## InF4 (C2/m)
r2SCAN+rVV10 results
energy separation ΔE to the next valence band: 0.00 eV

## rhombohedral Ra2ScWO6 (R-3m)
r2SCAN+U shifted to the HSE06 gap results
n∞: 2.43
ε_inf: 5.89
589 nm refractive index: 2.08
long-wavelength birefringence: 0.112
birefringence at a wavelength of 589 nm: 0.171
direct-transition absorption onset at α = 1 × 10⁴ cm⁻¹: 1.19 eV

## tetragonal Zr4VNi4P4 (I4/m)
r2SCAN results
mean Bader basin volume V_Bader of Zr: 13.4 Å³
mean Bader basin volume V_Bader of V: 13.9 Å³
mean Bader basin volume V_Bader of Ni: 11.7 Å³
mean Bader basin volume V_Bader of P: 17.4 Å³

## HgIn4Te3 (Pmn21)
r2SCAN+rVV10 results
shortest Hg–In distance: 2.69 angstrom
shortest In–Te distance: 2.92 angstrom